Calculated properties

DFT-LDA gives the Ni2GeSi (101) surface in Pmn21 (without spin polarization) a specific surface energy of 1.8 J m⁻².
r²SCAN+U predicts that the Cu2ZrO4 (101) surface in I41/a has a specific surface energy of 1.7 J m⁻².
r²SCAN gives the SnGe4Si5 (130) surface in I-4 a specific surface energy of 1.3 J m⁻².
r²SCAN predicts that the (211) surface of SrPd3Ti4O12 in Im-3 has a specific surface energy of 1.2 J m⁻².
r²SCAN gives the CoCu3Be8 (10-11) surface in R3m a specific surface energy of 2.4 J m⁻².
r²SCAN predicts that the Na4Zn3Se5 (015) surface in Pnma has a specific surface energy of 0.4 J m⁻².
r²SCAN gives a (100) slab of lutetium arsenate (LuAsO4) in I41/amd a specific surface energy of 0.7 J m⁻².
r²SCAN predicts that the (001) surface of Nb3Ag in P4/nmm has a specific surface energy of 1.0 J m⁻².
r²SCAN predicts that the Co3Ni2BeGe3 (0001) surface in P63/mcm (remark: perhaps lowered by a distortion) has a specific surface energy of 1.3 J m⁻².
GGA-PBEsol gives the LaNiRu (101) surface in Imma (without spin polarization) a specific surface energy of 1.5 J m⁻².
r²SCAN gives a (102) slab of lanthanum borate (LaBO3) in Pnma a specific surface energy of 0.8 J m⁻².
r²SCAN predicts that the NbW2B (001) surface in Pmmn has a specific surface energy of 3.5 J m⁻².
r²SCAN gives the CoGa4 (11-26) surface in R-3m (without spin polarization) a specific surface energy of 1.1 J m⁻².
r²SCAN+rVV10 predicts that the antifluorite lithium telluride (331) surface has a specific surface energy of 0.4 J m⁻².
r²SCAN predicts that the WNiBe (013) surface in Imma (without spin polarization) has a specific surface energy of 3.1 J m⁻².
r²SCAN+U gives the Cu3Al2W2O12 (100) surface in Pn-3 (remark: may be polar) a specific surface energy of 1.5 J m⁻².
r²SCAN gives the InZrF7 (11-1) surface in P21/c (remark: perhaps lowered by a distortion) a specific surface energy of 0.6 J m⁻².
r²SCAN+rVV10 gives the K19BaO(CN2)8F3 (010) surface in C2 a specific surface energy of 0.3 J m⁻².
r²SCAN gives the Hg2Nb8N7 (0001) surface in P-3m1 a specific surface energy of 0.7 J m⁻².
r²SCAN predicts that the (100) surface of Ba31CaTi7SiN32 in P1 (remark: may be polar) has a specific surface energy of 0.6 J m⁻².
r²SCAN gives the Sc6IrO12 (21-31) surface in R-3 a specific surface energy of 1.2 J m⁻².
r²SCAN predicts that the (10-11) surface of Sc2Fe3Co in P63/mmc has a specific surface energy of 2.2 J m⁻².
r²SCAN gives the La7YO12 (101) surface in C2/c a specific surface energy of 0.9 J m⁻².
r²SCAN gives the Ti2SnO5 (010) surface in Cmcm a specific surface energy of 0.1 J m⁻².
GGA-PBEsol predicts that the langasite-type strontium gallium germanate (02-21) surface has a specific surface energy of 1.1 J m⁻².
r²SCAN gives the (101) surface of ScNi4Ge2 in P42/mnm (no spin) a specific surface energy of 1.9 J m⁻².
r²SCAN gives the (100) surface of CuZr2S4 in Fd-3m a specific surface energy of 0.7 J m⁻².
r²SCAN gives the HfFeCo2 (102) surface in P4/mmm a specific surface energy of 2.4 J m⁻².
r²SCAN gives the Ba18AgN6F17 (001) surface in P1 a specific surface energy of 0.3 J m⁻².
r²SCAN predicts that the (11-20) surface of Li3Ta5V3Fe3Co5Si8 in R3m (no spin) has a specific surface energy of 2.8 J m⁻².
GGA-PBEsol gives the (116) surface of TiTaCo in I4mm a specific surface energy of 2.7 J m⁻².
r²SCAN predicts that the MgAu3 (001) surface in I4/mmm has a specific surface energy of 1.1 J m⁻².